{"formula": "B₄Ta₂V", "sg": "Immm", "xc": "HSEsol", "density of states N(E) averaged over approximately EF ± 0.2 eV [states/eV per atom]": 0.267}
{"formula": "MoPtTe4", "sg": "P-3m1", "xc": "r2SCAN+rVV10", "density of states N(E) averaged over approximately EF ± 0.2 eV [states/eV per atom]": 0.338, "spin polarisation near the Fermi level [%]": 64.16, "largest single-site spin moment (m_max) [μ_B]": 2.285}
{"formula": "Nb3Ru4Cu", "sg": "I4/mmm", "xc": "hybrid DFT (HSE06)", "density of states N(E) averaged over approximately EF ± 0.2 eV [states/eV per atom]": 0.182}
{"formula": "In3Ir2Ag", "sg": "P4/mmm", "case": "on the lattice of Cd3Ir2Ag", "xc": "LAK", "density of states N(E) averaged over approximately EF ± 0.2 eV [states/eV per atom]": 0.549}
{"formula": "FeNi₂Te₄", "sg": "C2/m", "case": "at p = 10 GPa", "xc": "rev-vdW-DF2", "density of states N(E) averaged over approximately EF ± 0.2 eV [states/eV per atom]": 0.770}
{"formula": "B11 AgTi", "sg": "P4/nmm", "case": "+2.4% [110] uniaxial strain", "xc": "DFT (LDA)", "density of states N(E) averaged over approximately EF ± 0.2 eV [states/eV per atom]": 0.484, "mean magnitude of the group velocity on the Fermi surface [10⁵ m/s]": 3.582}
{"formula": "AgAu₂Ru", "sg": "I4̄m2", "xc": "HSE12s", "density of states N(E) averaged over approximately EF ± 0.2 eV [states/eV per atom]": 0.418, "spin polarisation near the Fermi level [%]": -52.78, "largest single-site spin moment (m_max) [μ_B]": 2.725}
{"formula": "Mn₂PtW", "sg": "P4/mmm", "case": "+1.6% strain along the [110] axis, no transverse cell relaxation", "xc": "WC", "density of states N(E) averaged over approximately EF ± 0.2 eV [states/eV per atom]": 0.827, "mean magnitude of the group velocity on the Fermi surface [10⁵ m/s]": 3.644, "spin polarisation near the Fermi level [%]": -37.01, "largest single-site spin moment (m_max) [μ_B]": 1.345}